Calculated properties

HfH(NH₂)(a) → HfH(a) + NH₂(a), HfN(100), Hf/N termination by r²SCAN+rVV10//rev-vdW-DF2 (remark: this method puts whole depositions too far uphill) -> reaction energy with each species adsorbed separately 1.24 eV
In2O3 (Ia-3) with Zr on 1.56% of the In sites (4.8×10²⁰ cm⁻³), periodic array of neutral dopants, site beside 6 O, at the undoped r2SCAN lattice, site symmetry 2, no spin-orbit coupling by r2SCAN (remark: not checked against measurements; another form is close in energy, and other methods may prefer it) -> folding-corrected band slope dE/dk at the Fermi surface relative to the undoped band's 0.98, spectral weight of the unfolded band at the Fermi surface 99 %, site-projected band weight on Zr (Fermi surface) 0.3 %, replaced-atom character of the undoped band at the Fermi surface 0.9 %
the gas-phase protolysis InCl3 + CH3C(O)OH → In(CH3C(O)O)Cl2 + HCl by ωB97M-V//ωB97X-D3(BJ) -> enthalpy change of the reaction at 298 K -10.0 kJ mol⁻¹, ΔG_rxn (100 °C, 1 bar) 0.3 kJ mol⁻¹, ΔG_rxn (200 °C, 1 bar) 3.2 kJ mol⁻¹, ΔG_rxn (300 °C, 1 bar) 6.1 kJ mol⁻¹, ΔG_rxn (400 °C, 1 bar) 8.9 kJ mol⁻¹
Ru at the coincidence interface of Cu(111) with two sheets of 2H-MoS2, substitutional at the most loosely packed Cu site, 1.04 nm² per solute, 19:12 supercell matching, rotation 6.6°, in-plane strain in MoS₂ of -0.2% and -0.2% by r²SCAN+rVV10 (remark: not checked against measurements; an idealized interface, with no sites tried inside the MoS2; the solute relaxes over 1 Å off that site) -> impurity segregation energy with respect to the substitutional position in bulk Cu (negative = attractive) -0.47 eV
layered hexagonal (held flat) Al0.67Sc0.33N with Si on 2.08% of the cation sites and C on 2.08% of the anion sites, stress-free, one quasi-random Al31Sc16SiCN47 cell by HSE06 on r²SCAN+rVV10 geometries (remark: not checked against measurements) -> total energy difference with respect to the wurtzite phase 89.6 meV per formula unit
single Ar atom inserted into amorphous TiSi, in one simulation cell, at the highest saddle point of the most favorable long-range diffusion path, 2.28, 2.30 and 2.79 Å from neighboring Ti atoms, excluding zero-point energy by r2SCAN (remark: not checked against measurements; a site's energy may be too low, if the glass itself settled; a most stable site has a host atom moved to another place, and a lower one may have been missed; for H in metallic glasses such barriers are mostly above the measured ones; a learned potential made the glass) -> diffusion energy barrier 3.14 eV
GaP (gallium(III) phosphide), V(Ga)-Hᵢ associate, charge -2, atom: Ga with 4 P at 2.31 to 2.39 Å, 3.8 Å from the defect by HSE06 ΔSCF on r²SCAN geometries (remark: such values missed their lab check, which had only other elements; one k-point can split like atoms by about 0.3 eV) -> Ga 2p binding energy shift with respect to the pristine bulk -0.77 eV
α-cristobalite SiO2(101) with 4.9 single silanols per nm², band of the Si-O stretch of OH bonded to Si (mixed with the bend of OH bonded to Si; motion of the slab's own bonds; the lower in wavenumber of 2 such; one mode per cell) at the reacting site before the step Zr-O-H* + Hf(NMe2)4 → Zr-O-Hf(NMe2)3* + HNMe2 (earlier: ZrCl4 binds at O-H and loses Cl as HCl, then H2O replaces the grafted group's Cl with OH, releasing HCl (three times)), 1.6 nm² cell by PBEsol (remark: not checked against measurements) -> out-of-plane IR intensity per cell 20 km/mol
SrZrO₃/BaZrO₃ superlattice (perovskite structure, (110) orientation), 1:1 cation layers per repeat, no external stress by LDA (remark: not checked against measurements) -> E_form from 0.5 perovskite-type SrZrO₃ and 0.5 perovskite-type BaZrO₃ 56.6 meV per formula unit
initially clean Si(111)-(2×2) adatom–rest-atom surface after adsorption of 10.4 F atoms per nm², reaction F(g) → F(surface), 1.53 nm² supercell by HSE06//r²SCAN+rVV10 (remark: r2SCAN+rVV10 missed its lab check on metals; a rebuilt layer, which a real surface needn't reach) -> mean energy change of the reaction on going from zero to this coverage -5.38 eV
reaction Si(NH₂)₃(OSi(OH)₃) + H₂O → Si(OH)(NH₂)₃ + Si(OH)₄ in aqueous solution, undissociated solutes at 1 mol L⁻¹ in pure water, no explicit solvent molecules by ωB97M-V/SMD//B3LYP-D4 (remark: checked against only a few measurements) -> Gibbs free energy of reaction at 25 °C 6.0 kJ mol⁻¹, electronic energy of reaction 28.8 kJ mol⁻¹
Zn substituting for Si at the coincidence interface of Si-terminated CoSi2(111) with Ta-terminated WC-type TaN(0001), one solute atom per 0.86 nm², matched at 7:12 surface cells, rotated by 10.9°, TaN strained by -2.2% and -2.2% by RPBE (remark: not checked against measurements; an idealized interface, with no sites tried inside the TaN) -> energy of the solute at its most stable segregation site minus that on a substitutional site in bulk CoSi₂ -0.53 eV
theta-tantalum mononitride, Cr(Ta)-V(Ta) associate, most stable configuration on the diffusion path by r2SCAN (remark: a doubtful electronic state; not checked against measurements) -> lowest eigenvalue of the elastic dipole tensor (positive for lattice expansion) -31.2 eV, intermediate eigenvalue of the elastic dipole tensor (positive for lattice expansion) -6.3 eV, highest principal component of the elastic dipole tensor, P_max (positive for expansion of the host) -4.2 eV
short-circuited TiN(111)/HfO₂(001)/TiN(111) capacitor with a polar Pca2_1 film and Ti-terminated electrodes, 8 cation planes thick, rock-salt TiN strained to fit the film, abrupt single-domain model, polarization counted from cubic fluorite, with 1/2 O added for each outermost cation at its top interface, polarized toward the top interface by LDA on r²SCAN+rVV10 geometries (remark: the same calculation in HSE06 missed its lab check) -> conduction-band offset from the electrode Fermi level (P away from the interface) 0.86 eV, electron barrier height for polarization directed toward the interface 0.74 eV, φ_Bp at the interface where P points from the electrode into the film 3.43 eV, hole Schottky barrier height with polarization pointing toward the interface 3.55 eV
(2×1)-reconstructed Ge(100) surface with each dimer atom capped by one H, Ga atom (in C2H6Ga; bonded to 2 C, and to Ge of the surface) of reacted GaMe3 (split into C2H6Ga (on Ge) and CH3 (on Ge)), adsorption density 0.78 nm⁻² by HSE06 ΔSCF on r²SCAN+rVV10 geometries (remark: its lab check passed, but had no case like this; its calibration, in a metal, may not carry over; other products may be lower) -> BE(Ga 2p3/2) relative to E_vac of the surface prior to adsorption (single-line experimental calibration) 1121.93 eV
interstitial O at the interface between SiO₂ and Si₀.₅Ge₀.₅(001) strained to the Si lattice, 0.9 Å into Si₀.₅Ge₀.₅ from interface 2, bonded to 1 Ge + 1 Si at charge 0 and to 2 Si at charge -2 by HISS (remark: one site in one model; one charge is only metastable; its rebonding leaves an atom further out short of a bond; its depth differs with its charge; the same calculation in HSE06 missed its lab check) -> thermodynamic charge transition level ε(0/-1) referenced to the Si₀.₅Ge₀.₅ valence band maximum 2.04 eV, thermodynamic charge transition level ε(0/-2) referenced to the Si₀.₅Ge₀.₅ valence band maximum 1.55 eV, thermodynamic charge transition level ε(-1/-2) referenced to the Si₀.₅Ge₀.₅ valence band maximum 1.07 eV